Formula	Space group	Case	Theory	Remark	Substitution energy E$_{sub}$ [eV]
La$_4$LuScO$_9$	Cm	Cl atom occupying an O lattice site (ClO) (site 1 of 9), 1 in every 18 substituted	r2SCAN meta-GGA	doubtful: two programs disagree under PBEsol	2.40
MoAl$_5$	P6$_3$22	Ru atom occupying an Al lattice site (RuAl) (site 2 of 3), 1 in every 40 substituted	HSE06 hybrid DFT	-	0.17